Pb$_{4}$S$_{2}$SeTe (11$\bar{2}$0) in R3m, 6.6 Å slab by r2SCAN0 -> valence band maximum below the vacuum level 5.35 eV
Ba4Zr2HfPbO12 in I4/mmm by GGA-PBEsol -> Ba$_{2}$ZrPbO$_{6}$–Ba$_{2}$ZrHfO$_{6}$ mixing energy (P4/mmm endmembers as reference) -6.541 meV/atom
Si$_{2}$CO$_{6}$ in C2, nitrogen replacing carbon, 1 in every 4 substituted by HSE06@PBE (remark: doubtful) -> calculated largest energy gap near the Fermi level 2.788 eV, total spin moment per cell 1 μ_B
rock-salt silver chloride (0 0 1), 16.3 Å slab by TPSS (remark: doubtful: it includes the strain energy of another functional's geometry) -> surface formation energy 0.10 J/m²